Crystal & Space group & System & Functional & Remark & Result \\
\hline
alpha-CsPbI3 & - & - & PBE0@PBE & - & calculated bandgap 2.62 eV \\
BiSbS3 & No. 160 & - & DFT-r2SCAN & - & enthalpy of formation 0.29 eV atom⁻¹ \\
Fe3Co3Pt2 & No. 47 & +0.75% uniaxial strain along [100] & DFT (LDA) & - & density of states within about 0.2 eV of the Fermi energy 1.238 states/eV per atom; spin polarization near the Fermi level -24.71 %; largest on-site spin moment 2.531 Bohr magnetons \\
Mg4CdPdAs4 & No. 6 & - & PW91 & doubtful: it includes the strain energy of another functional's geometry & enthalpy of formation -0.44 eV atom⁻¹ \\